DFT results

With r2SCAN meta-GGA, we obtain for GdCoGa₂ (Cmmm) an average Bader charge of Gd of 1.56 e, an average Bader charge of Co of -0.63 e and an average Bader charge of Ga of -0.47 e.

With r2SCAN+U, we obtain for Cu₃Mn₅Cl₁₆ (Cm) an average Bader charge of Cu of 1.03 e, an average Bader charge of Mn of 1.46 e and an average Bader charge of Cl of -0.65 e.